Relaxed structures from a DFT study of an ordered monolayer of the thiol C11H24OS (R-SH → RS* + ½ H2, R = 11-hydroxyundecyl) on bare Au(111)

They can include metastable forms, forms that only their symmetry keeps from distorting, and reference structures, such as a clean host or a free molecule. Many lattices were held, and may come from another functional. Learned potentials proposed many of the starting structures, and made any amorphous part.

A slab (20 Au, 22 C, 46 H, 2 O and 2 S atoms), relaxed in rev-vdW-DF2 with the first 10 atoms held:
92
Lattice="-1.4497 7.5328 0 -4.3491 -2.5109 0 0 0 42" pbc="T T F"
Au -4.349 -0.837 1
Au -1.45 -0.837 1
Au -2.899 1.674 1
Au -4.349 4.185 1
Au -1.45 4.185 1
Au -2.899 -1.674 3.367
Au -4.349 0.837 3.367
Au -1.45 0.837 3.367
Au -2.899 3.348 3.367
Au -1.45 5.859 3.367
Au -5.759 4.991 5.699
Au -2.827 -0.012 5.792
Au -4.326 2.429 5.787
Au -1.431 2.492 5.75
Au -2.841 5.005 5.757
Au -4.33 4.144 8.041
Au -4.273 -0.917 8.057
Au -2.861 1.621 8.233
Au -2.865 6.628 8.21
Au -1.371 4.153 8.27
S -1.932 2.744 10.255
S -2.45 6.681 10.544
H -3.827 4.215 10.662
H -3.088 0.351 10.828
H -4.17 2.523 11.127
C -3.418 3.33 11.177
H -3.262 -1.357 11.293
C -2.594 -0.479 11.359
C -3.042 3.662 12.619
H -2.387 4.553 12.616
C -2.299 -0.093 12.805
H -1.669 0.816 12.802
H -4.896 4.71 13.034
H -2.449 2.836 13.052
H -4.178 0.934 13.155
H -1.693 -0.883 13.285
H -4.912 3.01 13.497
C -4.277 3.916 13.492
H -4.18 -0.761 13.647
C -3.559 0.154 13.637
C -3.925 4.297 14.931
H -3.311 5.218 14.926
H -2.611 1.487 15.047
C -3.216 0.561 15.07
H -4.355 -2.25 15.367
H -3.286 3.513 15.376
H -2.561 -0.21 15.518
H -5.095 1.536 15.528
C -5.15 4.515 15.821
H -1.403 6.098 15.851
C -4.43 0.772 15.973
H -0.676 2.35 16.012
C -4.793 4.93 17.248
H -4.203 5.866 17.219
H -3.458 2.126 17.35
C -4.045 1.188 17.394
H -0.882 0.863 17.705
H -4.125 4.17 17.697
H -3.363 0.429 17.822
H -1.571 4.652 17.906
C -0.209 0.108 18.152
H -2.246 6.702 18.194
C -0.888 3.891 18.33
H -1.473 2.953 18.375
H -3.599 -1.041 19.53
C -4.187 -1.978 19.572
C -4.831 1.793 19.746
H -4.244 2.731 19.695
H -4.962 4.799 20.016
H -1.711 1.501 20.058
H -4.147 1.035 20.17
H -2.352 5.257 20.256
H -1.639 -0.201 20.515
C -1.043 0.732 20.489
C -1.665 4.507 20.693
H -2.248 3.569 20.762
H -4.413 -0.453 21.906
C -0.648 1.12 21.914
H -4.978 3.368 22.009
C -1.245 4.965 22.093
H -4.333 -2.164 22.34
H -3.151 5.926 22.469
H -4.957 1.688 22.574
H -2.445 2.162 22.557
H -2.504 0.401 22.779
C -1.841 1.286 22.85
C -2.435 5.274 22.996
H -2.975 4.348 23.269
O -1.448 1.508 24.206
O -2.067 6.002 24.183
H -1.082 0.659 24.533
H -1.578 5.402 24.775

A slab (20 Au, 22 C, 46 H, 2 O and 2 S atoms), relaxed in rev-vdW-DF2 with the first 10 atoms held:
92
Lattice="-1.4497 7.5328 0 -4.3491 -2.5109 0 0 0 42" pbc="T T F"
Au -4.349 -0.837 1
Au -1.45 -0.837 1
Au -2.899 1.674 1
Au -4.349 4.185 1
Au -1.45 4.185 1
Au -2.899 -1.674 3.367
Au -4.349 0.837 3.367
Au -1.45 0.837 3.367
Au -2.899 3.348 3.367
Au -1.45 5.859 3.367
Au -2.836 -0.066 5.737
Au -4.373 2.529 5.721
Au -1.414 2.518 5.67
Au -5.777 5.001 5.811
Au -2.893 4.978 5.895
Au -2.878 1.707 7.944
Au -4.363 -0.823 8.054
Au -1.467 4.206 8.23
Au -1.534 -0.833 8.305
Au -4.306 4.129 8.346
S -4.858 0.454 10.164
S -1.498 7.127 10.248
H -2.201 1.302 10.703
H -2.801 2.963 10.949
C -1.942 2.291 11.112
H -1.148 4.946 11.271
C -1.535 5.918 11.615
H -3.425 4.912 11.918
H -2.091 -0.871 12.055
H -5.145 3.824 12.323
C -2.897 5.799 12.307
C -1.579 2.195 12.591
H -0.751 1.47 12.714
H -1.192 3.169 12.942
H -3.112 0.771 13.17
H -3.627 2.456 13.232
C -2.776 1.786 13.455
C -2.711 5.718 13.826
H -1.934 4.964 14.06
H -2.301 6.685 14.176
H -3.342 -1.468 14.339
H -4.304 4.364 14.388
C -3.965 5.388 14.632
C -2.479 1.837 14.955
H -1.624 1.173 15.186
H -2.15 2.859 15.226
H -3.976 0.408 15.598
H -4.542 2.082 15.555
C -3.674 1.448 15.826
C -3.718 5.495 16.137
H -1.971 -1 16.383
H -2.848 4.863 16.406
H -4.341 -1.825 16.724
H -5.191 4.046 16.785
C -4.911 5.094 17.002
C -3.404 1.585 17.325
H -2.52 0.975 17.594
H -3.128 2.633 17.552
H -1.125 4.288 17.925
H -0.508 2.633 17.988
C -4.586 1.173 18.202
C -4.64 5.251 18.498
H -2.913 -1.232 18.714
H -3.754 4.644 18.773
H -0.912 0.419 19.097
H -1.738 6.301 19.171
C -1.471 7.355 19.379
C -4.318 1.337 19.699
H -4.064 2.394 19.91
H -3.422 0.75 19.98
H -2.051 3.985 20.247
H -1.375 2.361 20.408
C -1.15 3.431 20.575
C -5.551 5.013 20.874
H -3.854 -1.465 21.097
H -4.644 4.437 21.142
H -1.828 0.109 21.506
H -2.607 6.009 21.519
C -0.916 -0.47 21.75
C -0.929 3.695 22.068
H -5.048 2.253 22.219
H -4.404 0.614 22.438
H -3.063 3.769 22.409
C -2.165 3.354 22.894
H -2.304 2.259 22.971
C -0.643 -0.344 23.247
H -0.52 0.718 23.524
H -5.489 4.177 23.506
O -1.716 -0.877 24.03
O -2.162 3.947 24.207
H -2.933 5.725 24.244
H -1.433 3.57 24.734

A slab (20 Au, 22 C, 46 H, 2 O and 2 S atoms), relaxed in rev-vdW-DF2 with the first 10 atoms held:
92
Lattice="-1.4497 7.5328 0 -4.3491 -2.5109 0 0 0 42" pbc="T T F"
Au -4.349 -0.837 1
Au -1.45 -0.837 1
Au -2.899 1.674 1
Au -4.349 4.185 1
Au -1.45 4.185 1
Au -2.899 -1.674 3.367
Au -4.349 0.837 3.367
Au -1.45 0.837 3.367
Au -2.899 3.348 3.367
Au -1.45 5.859 3.367
Au -2.831 5 5.719
Au -2.847 -0.042 5.775
Au -4.287 2.473 5.752
Au -1.371 2.488 5.773
Au -1.451 7.519 5.762
Au -4.308 4.203 8.008
Au -2.741 1.549 8.101
Au -4.273 -0.9 8.232
Au -1.235 4.214 8.161
Au -2.772 6.59 8.275
S -2.565 3.244 9.961
S -2.958 -0.733 10.319
H -4.708 4.442 10.908
H -0.345 0.41 11.274
H -0.585 2.894 11.335
C -5.042 5.398 11.34
C -1.611 3.251 11.541
H -1.55 4.317 11.83
H -2.28 1.351 12.313
C -2.346 2.421 12.587
H -3.424 2.67 12.556
C -4.572 5.557 12.784
H -3.487 5.352 12.85
H -3.254 -0.922 13.099
H -5.216 3.595 13.464
H -0.628 -0.155 13.654
C -5.344 4.657 13.753
C -1.836 2.638 14.014
H -0.761 2.386 14.081
H -1.914 3.713 14.272
H -2.529 0.738 14.78
H -3.708 2.045 14.915
C -2.631 1.813 15.028
C -4.922 4.849 15.21
H -3.85 4.597 15.324
H -3.559 -1.61 15.471
H -1.301 5.461 15.956
H -2.474 6.778 16.06
C -1.401 6.538 16.197
C -2.221 2.035 16.482
H -1.151 1.782 16.612
H -2.309 3.113 16.728
H -2.973 0.145 17.219
H -4.133 1.473 17.322
C -3.064 1.222 17.465
C -5.366 4.255 17.659
H -4.301 3.992 17.809
H -3.995 -2.197 17.893
H -1.797 4.892 18.403
H -2.947 6.23 18.474
C -1.883 5.972 18.636
C -2.684 1.441 18.928
H -1.619 1.179 19.077
H -2.766 2.519 19.168
H -3.475 -0.436 19.667
H -4.612 0.914 19.755
C -3.548 0.644 19.905
C -1.526 6.194 20.106
H -4.817 3.409 20.275
H -1.6 7.273 20.346
H -2.367 4.324 20.772
H -3.473 5.692 20.907
C -2.417 5.395 21.057
C -3.172 0.874 21.368
H -2.123 0.565 21.537
H -3.202 1.96 21.578
H -4.071 -0.94 22.169
H -0.79 2.98 22.168
C -4.096 0.151 22.347
C -2.043 5.533 22.532
H -5.338 2.725 22.677
H -2.111 6.587 22.859
H -2.985 3.642 22.996
C -2.928 4.664 23.427
H -3.96 5.058 23.438
C -3.753 0.432 23.801
H -3.597 1.515 23.963
H -2.826 -0.088 24.097
O -0.513 2.489 24.621
H -1.785 3.922 24.833
O -2.49 4.609 24.781
H -4.524 -0.255 25.505

A slab (12 Au, 11 C, 23 H, 1 O and 1 S atoms), relaxed in rev-vdW-DF2 with the first 6 atoms held:
48
Lattice="0 5.0219 0 -4.3491 -2.5109 0 0 0 42" pbc="T T F"
Au -1.45 -0.837 1
Au -2.899 1.674 1
Au 0 1.674 1
Au -2.899 -1.674 3.367
Au -1.45 0.837 3.367
Au 0 3.348 3.367
Au -0.038 0.024 5.727
Au -2.922 -0.044 5.77
Au -1.42 2.561 5.781
Au -2.915 1.674 7.979
Au -4.324 -0.79 8.261
Au -1.491 4.136 8.298
S -0.535 0.317 10.242
H -2.372 1.89 10.477
C -1.815 1.25 11.179
H -3.161 -0.425 11.252
C -2.751 0.33 11.949
H -1.249 1.917 11.855
H -3.613 0.94 12.282
H -1.233 4.089 12.845
C -2.124 -0.356 13.16
H -3.419 2.937 13.167
C -3.106 -1.287 13.867
H -1.759 0.41 13.871
H -4.029 -0.723 14.11
H -1.611 2.574 14.921
H -3.781 1.332 15.127
C -2.553 3.113 15.148
C -3.532 2.156 15.824
H -2.274 -1.105 15.856
H -0.138 0.175 16.013
H -2.052 1.053 16.955
H -4.214 -0.223 17.111
C -3.012 1.575 17.138
C -3.991 0.611 17.805
H -2.774 2.401 17.835
H -0.607 3.638 17.972
H -2.508 -0.453 18.971
C -3.481 0.05 19.132
H -0.331 0.75 19.086
H -3.279 0.882 19.831
C -0.113 1.584 19.778
H -1.074 2.094 19.972
H -2.98 2.993 20.908
C -3.938 -1.501 21.08
O -0.579 0.096 21.603
H -3.74 -0.687 21.805
H -0.175 4.628 22.343

A slab (12 Au, 11 C, 23 H, 1 O and 1 S atoms), relaxed in rev-vdW-DF2 with the first 6 atoms held:
48
Lattice="0 5.0219 0 -4.3491 -2.5109 0 0 0 42" pbc="T T F"
Au -1.45 -0.837 1
Au -2.899 1.674 1
Au 0 1.674 1
Au -2.899 -1.674 3.367
Au -1.45 0.837 3.367
Au 0 3.348 3.367
Au -0.021 0.015 5.724
Au -2.909 -0.048 5.771
Au -1.41 2.541 5.777
Au -2.884 1.66 7.988
Au -4.204 -0.83 8.28
Au -1.391 4.057 8.251
S -0.976 0.538 10.16
H -3.431 1.637 10.825
C -4.239 2.161 11.358
H -1.126 2.916 11.481
H -3.789 -2.083 11.999
C -0.767 3.714 12.157
H -1.668 -0.767 12.504
H -3.508 0.05 13.055
H -1.307 1.317 13.419
C -0.075 3.093 13.372
H -4.09 1.38 14.064
C -1.01 2.132 14.107
H -1.948 2.666 14.355
H -3.831 -1.503 15.159
H -1.642 -0.256 15.394
C -0.428 1.536 15.388
C -1.391 0.573 16.084
H -0.155 2.353 16.084
H -2.348 1.096 16.28
H -4.242 1.994 17.203
C -0.852 0.003 17.395
H -2.049 3.223 17.396
C -1.82 -0.96 18.081
H -0.608 0.835 18.084
H -2.785 -0.443 18.254
H -0.324 3.012 19.247
H -2.486 1.691 19.383
C -1.299 3.512 19.409
C -2.273 2.534 20.065
H -1.098 4.349 20.102
H -3.237 3.041 20.255
H -0.779 1.46 21.205
C -1.743 1.978 21.373
O -2.722 1.056 21.904
H -1.555 2.8 22.092
H -2.307 0.566 22.637

A slab (12 Au, 11 C, 23 H, 1 O and 1 S atoms), relaxed in rev-vdW-DF2 with the first 6 atoms held:
48
Lattice="0 5.0219 0 -4.3491 -2.5109 0 0 0 42" pbc="T T F"
Au -1.45 -0.837 1
Au -2.899 1.674 1
Au 0 1.674 1
Au -2.899 -1.674 3.367
Au -1.45 0.837 3.367
Au 0 3.348 3.367
Au -2.901 -0.033 5.73
Au -0.048 0.015 5.778
Au -1.398 2.522 5.775
Au -2.897 1.688 7.985
Au -1.376 -0.748 8.252
Au -0.072 1.769 8.3
S -2.866 -1.066 10.2
H -2.612 1.329 10.583
C -2.707 0.45 11.237
H -0.453 3.284 11.654
H -1.749 0.321 11.772
C -3.863 0.604 12.217
H -4.333 -1.468 12.575
H -3.672 1.521 12.807
C -4.028 -0.583 13.162
H -3.045 -0.84 13.602
H -1.635 2.537 13.868
C -0.681 2.164 14.29
H -1.408 0.14 14.446
H -0.307 2.965 14.956
C -0.952 0.901 15.105
H -4.338 -2.043 15.438
H -2.784 1.62 16.009
C -1.846 1.121 16.324
H -2.736 -0.849 16.37
H -1.351 1.822 17.022
C -2.19 -0.175 17.057
H -1.253 -0.707 17.317
H -3.937 0.594 18.073
H -3.952 -1.908 18.343
C -3.013 0.04 18.327
C -3.387 -1.259 19.038
H -2.453 0.692 19.024
H -2.465 3.204 19.289
H -0.787 2.028 20.053
C -4.206 -1.024 20.307
H -0.717 4.523 20.295
H -3.643 -0.378 21.005
C -0.234 0.197 21.011
H -3.681 2.204 21.409
O -1.148 0.524 22.077
H -1.274 -0.269 22.629

A slab (28 Au, 22 C, 46 H, 2 O and 2 S atoms), relaxed in rev-vdW-DF2 with the first 14 atoms held:
100
Lattice="-2.8994 10.0437 0 -4.3491 -2.5109 0 0 0 42" pbc="T T F"
Au -4.349 -0.837 1
Au -1.45 -0.837 1
Au -2.899 1.674 1
Au -4.349 4.185 1
Au -1.45 4.185 1
Au -5.799 6.696 1
Au -2.899 6.696 1
Au -2.899 -1.674 3.367
Au -4.349 0.837 3.367
Au -1.45 0.837 3.367
Au -5.799 3.348 3.367
Au -2.899 3.348 3.367
Au -4.349 5.859 3.367
Au -2.899 8.37 3.367
Au -0.029 0.004 5.697
Au -4.344 2.504 5.741
Au -1.471 2.505 5.697
Au -5.818 4.966 5.786
Au -2.978 5.055 5.785
Au -4.362 7.569 5.753
Au -2.879 0.017 5.905
Au -1.554 4.11 7.986
Au -5.948 6.685 7.987
Au -4.511 -0.91 8.155
Au -3.008 1.59 8.295
Au -4.575 4.149 8.295
Au -3.052 6.554 8.264
Au -1.654 -0.864 8.369
S -3.595 2.967 10.269
S -3.568 7.969 10.259
H -5.294 1.23 10.43
H -5.38 6.365 10.454
C -4.733 1.83 11.164
C -4.87 7.037 11.163
H -5.613 7.765 11.53
H -3.108 0.457 11.55
H -5.459 2.453 11.712
H -0.794 1.642 11.909
H -3.383 5.656 11.874
C -3.945 0.923 12.106
H -5.619 4.594 12.137
C -4.232 6.233 12.288
C -4.831 -0.171 12.711
H -3.49 1.53 12.91
C -5.218 5.254 12.927
H -1.416 2.792 13.099
H -3.814 6.914 13.053
H -6.089 5.803 13.333
H -3.175 -1.344 13.482
H -0.858 -0.298 13.588
H -3.671 3.914 13.616
C -4.143 -0.941 13.839
H -5.846 2.677 13.847
C -4.569 4.417 14.028
C -0.644 0.43 14.397
C -5.497 3.369 14.638
H -3.889 -0.239 14.657
H -1.63 0.828 14.711
H -4.196 5.086 14.829
H -2.059 6.373 15.026
H -6.255 6.847 15.278
H -3.968 7.892 15.331
H -3.898 2.115 15.382
H -1.661 3.272 15.528
C -2.895 9.754 15.58
C -4.838 2.566 15.758
C -3.747 8.617 16.14
C -1.381 3.979 16.333
H -4.138 -2.068 16.384
H -1.832 -1.026 16.455
H -4.533 3.254 16.57
H -2.331 4.423 16.686
H -6.467 4.966 16.994
H -4.198 6.041 17.047
H -4.116 0.263 17.118
H -1.91 1.42 17.232
C -3.097 7.884 17.314
C -5.071 0.697 17.477
C -3.958 6.749 17.865
C -1.6 2.098 18.05
H -2.878 8.599 18.128
H -4.93 7.158 18.204
H -4.796 1.401 18.287
H -2.525 2.541 18.462
H -4.317 -1.668 18.738
H -4.468 4.202 18.712
H -2.334 5.559 18.677
H -2.145 -0.453 18.877
C -3.294 5.992 19.015
C -0.895 1.293 19.142
C -4.168 4.871 19.545
C -1.762 0.182 19.701
H -3.057 6.691 19.837
H -0.591 1.962 19.967
H -5.095 5.286 19.987
H -2.636 0.611 20.228
O -3.418 4.135 20.528
O -3.86 9.44 20.604
H -4.023 3.522 20.984
H -4.442 8.809 21.065

A slab (28 Au, 22 C, 46 H, 2 O and 2 S atoms), relaxed in rev-vdW-DF2 with the first 14 atoms held:
100
Lattice="-2.8994 10.0437 0 -4.3491 -2.5109 0 0 0 42" pbc="T T F"
Au -4.349 -0.837 1
Au -1.45 -0.837 1
Au -2.899 1.674 1
Au -4.349 4.185 1
Au -1.45 4.185 1
Au -5.799 6.696 1
Au -2.899 6.696 1
Au -2.899 -1.674 3.367
Au -4.349 0.837 3.367
Au -1.45 0.837 3.367
Au -5.799 3.348 3.367
Au -2.899 3.348 3.367
Au -4.349 5.859 3.367
Au -2.899 8.37 3.367
Au -0.037 0.006 5.695
Au -4.329 2.514 5.742
Au -1.471 2.518 5.706
Au -4.369 7.56 5.744
Au -5.818 4.966 5.789
Au -2.963 5.052 5.793
Au -2.887 0.026 5.894
Au -1.501 4.131 8
Au -5.958 6.684 7.993
Au -4.514 -0.908 8.149
Au -1.639 -0.871 8.312
Au -3.01 1.563 8.331
Au -4.586 4.174 8.285
Au -3.068 6.547 8.264
S -3.368 3.132 10.184
S -3.629 7.962 10.245
H -5.569 6.539 10.658
H -3.706 -1.293 10.802
H -5.255 1.744 10.894
C -5.043 7.32 11.229
C -4.539 2.405 11.405
H -5.888 4.08 11.455
C -3.098 -1.615 11.672
H -2.52 -0.726 11.99
H -3.914 1.789 12.077
H -4.577 6.832 12.105
C -5.241 3.526 12.16
H -1.304 1.804 12.439
H -4.491 4.25 12.53
H -3.116 9.58 12.491
C -4.01 -2.074 12.813
H -2.488 4.818 12.964
C -0.646 1.509 13.282
C -1.728 5.531 13.336
H -3.008 7.276 13.378
H -4.434 -0.088 13.564
H -6.286 7.652 13.673
H -5.438 2.446 14.034
C -2.411 6.673 14.089
H -2.116 0.189 14.176
H -3.049 2.549 14.294
C -1.487 1.051 14.474
H -5.991 4.855 14.483
H -4.027 5.458 14.849
C -2.37 2.146 15.072
C -3.302 6.201 15.234
H -4.705 7.845 15.171
H -0.812 0.666 15.265
H -1.733 2.998 15.381
C -4.062 7.337 15.917
H -3.869 0.857 15.958
H -2.691 5.658 15.98
H -4.69 3.226 16.213
C -3.186 1.67 16.274
H -3.348 8.108 16.268
H -5.571 6.034 16.756
H -3.572 -1.684 16.907
C -3.991 2.781 16.948
H -2.504 1.214 17.017
C -4.923 6.868 17.088
H -3.305 3.599 17.244
C -5.79 7.971 17.69
H -5.409 1.448 17.895
H -4.268 6.433 17.869
H -2.255 -1.215 17.984
H -1.985 6.305 18.039
C -4.765 2.305 18.177
H -1.007 1.356 18.555
H -2.836 9.111 18.619
C -5.63 3.403 18.799
H -4.053 1.924 18.932
C -6.618 7.512 18.891
H -4.999 4.258 19.104
C -0.336 1.056 19.382
H -4.131 -0.544 19.673
H -5.949 7.204 19.719
H -2.649 4.52 19.757
C -2.074 5.432 20.008
H -3.709 6.536 19.951
H -1.717 -0.342 20.291
C -1.191 0.599 20.55
O -2.939 6.451 20.543
O -2.141 1.645 20.833
H -5.74 2.653 20.83
H -0.558 0.395 21.435
H -2.654 1.4 21.624

A slab (28 Au, 22 C, 46 H, 2 O and 2 S atoms), relaxed in rev-vdW-DF2 with the first 14 atoms held:
100
Lattice="-2.8994 10.0437 0 -4.3491 -2.5109 0 0 0 42" pbc="T T F"
Au -4.349 -0.837 1
Au -1.45 -0.837 1
Au -2.899 1.674 1
Au -4.349 4.185 1
Au -1.45 4.185 1
Au -5.799 6.696 1
Au -2.899 6.696 1
Au -2.899 -1.674 3.367
Au -4.349 0.837 3.367
Au -1.45 0.837 3.367
Au -5.799 3.348 3.367
Au -2.899 3.348 3.367
Au -4.349 5.859 3.367
Au -2.899 8.37 3.367
Au -2.857 0.004 5.748
Au -5.748 5.007 5.717
Au -4.338 7.577 5.733
Au -4.347 -2.506 5.768
Au -4.313 2.525 5.778
Au -1.384 2.558 5.789
Au -2.873 4.998 5.793
Au -2.871 6.751 8.033
Au -2.746 1.661 8.108
Au -5.728 6.661 8.082
Au -4.189 -0.852 8.194
Au -1.287 4.078 8.281
Au -4.149 4.244 8.251
Au -4.233 9.234 8.275
S -5.3 3.164 10.125
H -5.358 7.111 10.485
S -1.515 -0.709 10.655
H -3.32 1.901 10.837
H -3.609 7.053 10.846
C -4.555 7.562 11.102
H -0.859 2.872 11.2
C -4.23 2.272 11.337
C -5.044 1.147 11.963
H -3.942 3.033 12.084
H -1.697 4.047 12.231
H -5.662 5.383 12.154
C -4.896 7.359 12.571
H -3.987 5.401 12.729
H -5.867 7.841 12.791
H -3.404 0.131 12.949
C -4.983 5.863 12.886
H -1.063 1.146 13.041
C -4.399 0.535 13.208
H -4.137 7.843 13.216
C -0.933 1.947 13.796
H -1.829 6.087 13.811
H -4.232 1.324 13.966
H -1.946 2.358 13.979
C -5.476 5.564 14.298
H -6.475 6.022 14.437
H -4.555 3.618 14.52
C -5.566 4.068 14.594
H -3.743 -1.588 14.929
H -1.45 -0.538 14.888
H -4.811 6.047 15.041
C -0.404 1.342 15.095
H -2.456 4.266 15.463
C -1.324 0.257 15.65
H -2.335 0.68 15.806
H -4.626 -0.371 15.852
C -1.814 6.271 15.965
H -2.827 6.713 16.025
H -5.228 1.832 16.259
C -1.897 4.778 16.273
H -4.794 7.813 16.714
H -5.567 4.264 16.751
H -2.721 9.249 16.799
C -0.83 -0.368 16.953
H -3.183 2.473 17.124
C -4.663 8.594 17.49
H -2.771 -1.02 17.646
C -2.562 4.485 17.614
H -3.581 4.917 17.613
H -0.707 0.424 17.717
C -2.654 2.997 17.945
H -1.635 2.564 17.977
H -2.014 5.008 18.421
H -5.314 6.122 18.46
H -3.173 7.505 18.626
H -3.956 0.722 18.743
C -4.178 7.937 18.782
H -4.386 3.179 19.236
C -3.372 2.739 19.269
C -5.131 6.848 19.274
H -6.117 7.284 19.521
C -3.498 1.264 19.596
H -4.049 8.705 19.569
H -2.497 0.82 19.774
H -2.829 3.244 20.089
H -3.615 5.655 20.247
C -4.607 6.087 20.477
O -4.323 1.14 20.77
O -5.558 5.047 20.787
H -4.323 0.21 21.061
H -4.479 6.767 21.342
H -5.145 4.419 21.407
